At the HISS level, ZnW4Ta5 (No. 123) shows a density of states within about 0.2 eV of the Fermi energy of 0.523 states/eV per atom.